{"compound": "the reaction AlFI2* → AlI2* + F* on Al-terminated Al3Ta(110)", "method": "RPBE//rev-vdW-DF2", "remark": "this method puts whole depositions too far uphill", "reaction energy (each species adsorbed separately) [eV]": 0.58}
{"compound": "AlN", "space_group": "P6_3mc, no. 186", "system": "ordered substitutional alloy with Y occupying 1/4 of the Al sites, wurtzite phase, neutral Al3YN4 cell with P3m1 symmetry, Y ordered in complete (0001) layers, under uniaxial tensile stress along [0001]", "method": "PBEsol", "remark": "not checked against measurements; earlier instabilities weren't tested", "ideal tensile strength (first peak of the true stress) [GPa]": 30.6, "engineering tensile strain at the peak stress [%]": 15, "change in the ideal tensile strength from the pure host's [%]": -25.5}
{"compound": "neutral Sn atom interacting with a neutral Pt atom in vacuum", "system": "energies in the center-of-mass system, classical scattering by the repulsive branch of the lowest state identified", "method": "scalar-relativistic LDA", "remark": "not checked against measurements", "momentum-transfer cross section (at 100 eV) [Å²]": 5.59, "momentum-transfer cross section (at 300 eV) [Å²]": 3.73, "momentum-transfer cross section (at 1000 eV) [Å²]": 2.16, "momentum-transfer cross section (at 3000 eV) [Å²]": 1.22}
{"compound": "hydroxyl-terminated α-Al2O3(0001) (15.3 μ-OH/nm²)", "system": "cell's unreacted O-H bonds (12, held in place) around the step O-H* + O-MoF5* → (O)2MoF4* + HF (earlier: MoF6 binds at O-H and loses F as HF), 1.4 nm² supercell", "method": "PBEsol Born charges", "remark": "not checked against measurements; rough, from few k-points", "summed infrared intensity of their stretches (before the step, field normal to the surface) [km/mol]": 76}
{"compound": "polar orthorhombic Hf0.5Zr0.5O2 (space group Pca2₁)", "system": "epitaxially strained to the (001) plane of the polar phase at 0% biaxial strain, in its own lowest-energy orientation, single Hf16Zr16O64 SQS", "method": "r²SCAN+rVV10", "remark": "not checked against measurements", "energy relative to the polar Pca21 film [meV per formula unit]": 0.0}
{"compound": "neutral Ti atom interacting with a neutral Sn atom in vacuum", "system": "pair energy minus the sum of the isolated-atom energies, lowest state found", "method": "scalar-relativistic r²SCAN", "remark": "not checked against measurements; r2SCAN's free Ti atom has a configuration that isn't the lowest in CCSD(T)", "interaction energy (1 Å apart) [eV]": 158.7, "interaction energy (1.1 Å apart) [eV]": 107.1, "interaction energy (1.2 Å apart) [eV]": 71.54, "interaction energy (1.3 Å apart) [eV]": 47.68, "interaction energy (1.4 Å apart) [eV]": 31.43, "interaction energy (1.5 Å apart) [eV]": 20.48}
{"compound": "c-C(CF3)CHC(CF3)OSiHO/Rh(111)", "method": "rev-vdW-DF2", "Si-H bond length within the adsorbate [Å]": 1.48}
{"compound": "dissociation of [Co(H2O2)(O2)(H2O)4]⁺ into [Co(HO2)(O2)(H2O)4] and H⁺ in aqueous solution", "system": "ligand, in any protonation state: peroxide", "method": "LC-ωPBE-D3(BJ)/SMD//B3LYP-D4 with no outer waters and a literature proton hydration energy", "remark": "the same calculation in ωB97M-V/SMD missed its lab check; the method's mean absolute error on like measurements is 4.1 log units; a ligand is largely a radical, so the oxidation state is only formal", "pKa at 25 °C": 7.0}
{"compound": "LiCa2Ge3", "space_group": "Pnnm", "system": "r2SCAN structure, axes c < a < b", "method": "LAK", "ballistic conductance per area (across the (111) plane) [×10¹⁵ S/m²]": 0.268}
{"compound": "Si(111), with one H on each top Si atom", "system": "surface Si atom (bonded to 2 Si, and to F and N of the adsorbate; 0.5 Å above the adsorbate-free surface's top heavy atom) beside reacted NF3 (split into F2N (on Si) and F (on Si)), coverage 0.87 per nm²", "method": "r²SCAN on r²SCAN+rVV10 geometries", "remark": "other products may be lower", "Bader charge of Si (ground state) [e]": 1.35, "Bader charge of Si (with the core hole, counting its charge) [e]": 0.69}
{"compound": "fluorinated rutile TiO2(110), with 5.2 terminal F and 5.2 bridging F per nm²", "system": "band of the skeletal bend at Ti bonded to two F and four O (mixed with the symmetric Ti-F stretch of F bonded to two Ti; motion of the slab's own bonds; 3 modes per cell), 1.1 nm² supercell", "method": "r²SCAN+rVV10", "remark": "such values missed their lab check in r2SCAN+rVV10; one of several forms of this termination; less sure, as it couples to atoms that were held", "harmonic wavenumber of the band's lowest mode [cm-1]": 513, "harmonic wavenumber of the band's highest mode [cm-1]": 546}
{"compound": "amorphous In2O3 capped with amorphous HfO2", "system": "O atom (bonded to 2 In at 2.03 to 2.21 Å and 1 Hf at 2.04 Å; 1.0 Å into the amorphous In2O3 from the interface) in a stack", "method": "PBEsol ΔSCF on HSE06 geometries", "remark": "atoms' shifts narrowly missed their lab check; one small model of the interface", "core-level O 1s binding-energy shift (relative to the mean line inside the amorphous In2O3) [eV]": -0.17, "initial-state part of the O 1s shift (relative to the mean line inside the amorphous In2O3) [eV]": -0.36, "final-state (screening) part of the O 1s shift (relative to the mean line inside the amorphous In2O3) [eV]": 0.19}
{"compound": "ZnO", "space_group": "P63mc", "system": "inversion domain boundary of the type IDB* on (10-10), under 2% tensile biaxial strain in the plane, repeated every 30 Å", "method": "r²SCAN", "remark": "not checked against measurements; a shift away from the gap comes only from the repetition", "computed band gap narrowing [eV]": -0.010, "valence band edge relative to the perfect crystal's [eV]": 0.004, "conduction band edge relative to the perfect crystal's [eV]": 0.014}
{"compound": "β-Si3N4(0001) with 6.0 NH2 and 6.0 NH per nm²", "system": "Zr atom (in Cl3Zr; bonded to 3 Cl, and to 4 N of the surface) of the adsorbed product of the step N-H* + ZrCl4 → N-ZrCl3* + HCl, coverage 0.67 per nm²", "method": "HSE06 ΔSCF on r²SCAN+rVV10 geometries", "remark": "not checked against measurements; the product may have lower forms; less sure, as electrons probably drifted into a level that the hole pulls down; less sure for a transition metal in a compound", "core-level Zr 3d5/2 binding-energy shift (relative to Zr bonded to 4 Cl in gaseous ZrCl4) [eV]": -3.92}
{"compound": "Ir(111) surface with a 1/4 ML (2×2) oxygen overlayer in fcc hollow sites", "system": "surface Ir atom (bonded to O and 9 Ir, and to Si of the adsorbate; 1.2 Å below the adsorbate-free surface's top heavy atom) beside intact adsorbed SiHCl3, adsorbate coverage of 0.98 per nm²", "method": "r²SCAN+rVV10", "remark": "partly dissociated, with a bond stretched by over 18%; at best metastable, as a reacted form is lower", "bond length Ir-O [Å]": 2.14, "shortest bond length Ir-Ir [Å]": 2.61, "longest bond length Ir-Ir [Å]": 2.88, "bond length Ir-Si (to the adsorbate) [Å]": 2.46}
{"compound": "amorphous Al3O3N network", "system": "reaction Al-N + H2O → Al-OH + H-N of one molecule with one Al-N bond, attack at Al bearing 3 O and 1 N, at one 1.87 Å bond selected for a low-energy TS, leaving N attached to 4 Al with its other bonds at 87°, 116° and 129° to this one", "method": "transition-state theory on r²SCAN+rVV10", "remark": "not checked against measurements; a learned potential made the glass; other bonds change too; the search is unsure in glasses with a metal; rough, as the saddle's unstable mode wasn't resolved; the attacked bond doesn't fully break; no tunnelling or back reaction", "log10 of the rate per bond in s⁻¹ (in equilibrium with the gas at 1 bar, 400 °C)": 2.2, "log10 of the rate per bond in s⁻¹ (in equilibrium with the gas at 1 bar, 900 °C)": 3.3}
{"compound": "CH2CNH adspecies on the Al termination of RuAl(100)", "method": "detailed balance with unit sticking on rev-vdW-DF2", "remark": "this method missed its lab check on binding energies", "log10 of the desorption rate constant in s⁻¹ (200 °C)": -6.9, "log10 of the desorption rate constant in s⁻¹ (300 °C)": -2.5, "log10 of the desorption rate constant in s⁻¹ (400 °C)": 0.6}
{"compound": "vapor-phase conversion of CuCl into Cu(C2H5)ClI via CH3CH2I oxidative addition", "method": "ωB97X-D3(BJ)", "remark": "a species has a lower, rearranged form; a species is a high-lying triplet, not what would really form", "C-I distance (broken bond, in the product) [Å]": 4.03, "C-I Mayer bond order (broken bond, in the product)": 0.00, "Cu-C distance (new bond in the product) [Å]": 2.17, "Cu-C Mayer bond order (new bond in the product)": 0.46, "Cu-I distance (new bond in the product) [Å]": 2.40, "Cu-I Mayer bond order (new bond in the product)": 1.03}
{"compound": "CH2NH/Ni(111)", "method": "optB88-vdW//rev-vdW-DF2", "remark": "the same calculation in rev-vdW-DF2 missed its lab check", "adsorption energy (negative if bound) [eV]": -1.24, "formation energy (against CH4(g), NH3(g) and H2(g)) [eV]": 1.11}
{"compound": "SiH3Cl(a) → SiH2Cl(a) + H(a) on the Si-terminated (10-12) face of TaSi2", "method": "r²SCAN+rVV10//rev-vdW-DF2", "remark": "not checked against measurements", "reaction energy (each species adsorbed separately) [eV]": -0.50}
{"compound": "amorphous SiO2 with 4.1 OH groups per square nanometer", "system": "reaction O-H* + O-SiH2I* → (O)2SiH2* + HI (later ligand exchange; following O-H* + SiH2I2 → O-SiH2I* + HI; the grafted Si is bonded to one O of the surface), surface cell area 1.45 nm²", "method": "transition-state theory on r²SCAN+rVV10", "remark": "this method missed its lab check on barriers; one patch of a glass that a learned potential made", "log10 of the rate constant of crossing the barrier in s⁻¹ (100 °C)": 1.7, "log10 of the rate constant of crossing the barrier in s⁻¹ (200 °C)": 3.6, "log10 of the rate constant of crossing the barrier in s⁻¹ (300 °C)": 4.9, "log10 of the rate constant of crossing the barrier in s⁻¹ (400 °C)": 5.8}
{"compound": "bare Mo(110)", "system": "Hf atom (bonded to 4 Cl, and to 4 Mo of the surface) of intact adsorbed HfCl4, coverage 0.89 per nm²", "method": "RPBE ΔSCF on r²SCAN+rVV10 geometries", "remark": "its lab check passed, but had no case like this; its calibration, in a metal, may not carry over; less sure for a transition metal in a compound", "core-level Hf 4f7/2 binding energy (from the Fermi level, calibrated to one measured line) [eV]": 15.13}
{"compound": "gas-phase dissociative electron attachment e⁻ + AlMe2(SiCl3) → AlMe2⁻ + SiCl3", "method": "r²SCAN-D4//ωB97X-D3(BJ)", "remark": "not checked against measurements", "thermochemical threshold energy at 0 K [eV]": 2.21}
{"compound": "wurtzite AlN with Be replacing Al at the 180° domain wall on (10-10)", "system": "inversion domain boundary of zigzag IDB* type, charge state -1, wall area per defect 185 Å²", "method": "PBEsol on r²SCAN+rVV10 geometries", "remark": "not checked against measurements; uncorrected for its images' field, which can attract the wall", "binding energy to the wall (positive if they attract) [eV]": 0.145, "size of its energy difference between the two domains [eV]": 0.000}